Calculated properties

compound; symmetry; case; theory; remark; result
cadmium selenide(001); #225; 8.6-Å-thick slab; PBE; -; average DOS within approximately ±0.2 eV of the Fermi level 0.193 states/eV per atom
titanium cobalt silicide (TiCoSi); #62; (001)-oriented surface, 10.3-Å-thick slab; r²SCAN; -; average DOS within approximately ±0.2 eV of the Fermi level 0.984 states/eV per atom
intermetallic Fe2CoNi; #8; -; PBE; -; "average DOS within approximately ±0.2 eV of the Fermi level 0.889 states/eV per atom; Fermi velocity averaged over the Fermi surface 2.683 10⁵ m/s; spin polarization near E_F -60.86 %; largest atomic spin magnetic moment 2.610 μB"
gold cadmium antimonide (AuCdSb); #216; -; PBEsol; -; "average DOS within approximately ±0.2 eV of the Fermi level 0.307 states/eV per atom; Fermi velocity averaged over the Fermi surface 8.931 10⁵ m/s"
MoTe2; P21/m; sheet, 2 layers; LDA; doubtful; average DOS within approximately ±0.2 eV of the Fermi level 0.310 states/eV per atom
titanium molybdenum carbide (TiMoC); #156; (11-20)-oriented surface, 6.0-Å-thick slab; LDA; -; average DOS within approximately ±0.2 eV of the Fermi level 0.896 states/eV per atom
ZrTa2C3; Immm; -; vdW-DF-cx; -; average DOS within approximately ±0.2 eV of the Fermi level 0.291 states/eV per atom
intermetallic AgPbSn; #69; -; r²SCAN; -; average DOS within approximately ±0.2 eV of the Fermi level 0.369 states/eV per atom